DFT results

* BiSb3P4S4 in P1, triclinic: HSE06+D3 average bond length from Bi to its 2 closest atoms 2.625 Å
* Pd6ScSb in P4/mmm, tetragonal, neutral O in an interstitial position (O(i)), 32-site supercell, all Δμ = 0 relative to the elemental phases: hybrid DFT (HSE06) (remark: doubtful: it includes the strain energy of another functional's geometry) defect formation energy 0.6 eV
* Ga3Pd2Ca in P6/mmm, hexagonal, Y incorporated on the Ca sublattice (Y(Ca)), 1 in every 6 substituted: BEEF-vdW density of states within about 0.4 eV of the Fermi energy 0.432 states/eV per atom
* Sc4Ag2ZnGa in R-3m: DFT-PBEsol enthalpy of formation -0.4 eV per atom
* (110)-oriented CuNiScMg surface in F-43m, cubic, 8.8 Å slab: DFT-PBEsol density of states within about 0.2 eV of the Fermi energy 0.692 states/eV per atom
* Nb8Pd in I4/mmm, neutral Nb vacancy (8-fold site), 27-atom cell: DFT (r2SCAN) mean radial shift ⟨Δr⟩ of the defect's first neighbours (negative if inward) -0.054 Å, largest displacement magnitude among host-lattice atoms 0.106 Å
* BaNi2Ge in P63/mmc, (10-10) surface, 3.6 Å film: DFT (LDA) electron work function 2.9 eV
* Co2NiCu2 in I4mm, (110) surface, 3.5 Å film: DFT (r2SCAN) electron work function 4.7 eV